Calculated properties

PtGeSbS4Cl3 (P-1)
functional: r2SCAN+rVV10
formation energy per atom: -0.68 eV per atom

N12Na3Ta7 (C2/m)
functional: r2SCAN
average volume per atom: 12.0 A^3/atom

Co6GeSc12 (Im-3)
functional: r2SCAN
modulus of rigidity: 43 GPa
Young's modulus of elasticity: 109 GPa

AlTe2 (P-3m1), (10-10)-oriented surface
functional: rev-vdW-DF2
specific surface energy: 0.19 J/m^2

Ba2O5SiSr (I4/mcm), (111)-oriented surface
functional: r2SCAN
remark: perhaps lowered by a distortion
specific surface energy: 0.78 J/m^2

N4ScTi4 (I4/m), H at an interstitial site
functional: r2SCAN
change in total magnetization of the cell upon insertion of one H atom: 0.00 Bohr magnetons

IrMo8O32Sc7 (C2/m), (10-1)-oriented surface, on: cation
functional: r2SCAN+U
CO adsorption energy at a metal or metalloid cation site: -2.72 eV
H2O adsorption energy at a metal or metalloid cation site: -1.52 eV
E_ads(CO) − E_ads(H2O) on a metal or metalloid ion: -1.19 eV

H-lanthanum borate (P21/m)
functional: r2SCAN+U ΔSCF, scaled to measurement
estimated E_abs (Ce³⁺, lowest 4f→5d): 3.69 eV

S7Sc37Si30 (C2/m)
functional: r2SCAN
remark: the magnetic order is undecided
maximum local magnetic moment: 0.36 Bohr magnetons
volume magnetization μ_0M: 0.00 T
abs(P(E_F)): 0.00 %
FM stabilisation energy against the most favourable competing order: -3 meV per magnetic atom

IrNd2 (Pnnm)
functional: r2SCAN
calculated density: 9.33 g/cc
E_hull (compound itself excluded from the hull): 20 meV per atom
electronic DOS g(E_F): 0.69 per eV per atom

AlIr2SbTa2 (I-42d), (102)-oriented surface
functional: PBEsol
specific surface energy: 2.37 J/m^2

Ir2MoNb2Pt6Ta (Pmm2)
functional: r2SCAN
magnetic moment per atom: 0.00 Bohr magnetons per atom

Al2Be11P24Si11 (P1)
functional: LAK
E_hull (compound itself excluded from the hull): 14 meV per atom

C2NbW (P63/mmc), (10-11)-oriented surface
functional: r2SCAN
E_vac − E_F: 3.69 eV

TaNb3Co2Si4 (Pmm2)
functional: r2SCAN
average volume per atom: 14.0 A^3/atom

CaNa2O6SnSr2 (Fddd)
functional: r2SCAN
calculated density: 4.71 g/cc
E_hull (compound itself excluded from the hull): 78 meV per atom
cohesive energy E_c: 4.76 eV per atom

Ag2WS4 (I-42m)
functional: r2SCAN+rVV10
average volume per atom: 23.9 A^3/atom

Al2BeC36Si34 (Cm)
functional: r2SCAN
bulk modulus B: 222 GPa

O12Sc2Sr3Te2 (R-3)
functional: r2SCAN
average volume per atom: 13.3 A^3/atom

Cl5La6NiO13W2 (P-1)
functional: r2SCAN+rVV10
modulus of rigidity: 52 GPa
Young's modulus of elasticity: 133 GPa

BaKO12SrTi4Y (Imm2)
functional: HSE06
average volume per atom: 12.7 A^3/atom

Ag5Pb3Zn8In(AsO4)12 (C2), (100) surface
functional: r2SCAN
specific surface energy: 0.77 J/m^2

Mg2PtCu3 (R-3m), (20-25) surface
functional: r2SCAN
E_vac − E_F: 3.87 eV

TlSe2 (I-42d)
functional: r2SCAN+rVV10
magnetic moment per atom: 0.00 Bohr magnetons per atom